First-principles data

hexagonal Pd2Au3AgIn3 intermetallic [P-62m], In_Au^{0} center, 27-atom supercell, elemental reference states; vdW-DF-C09 (remark: doubtful: it includes the strain energy of another functional's geometry); energy of formation: -0.08 eV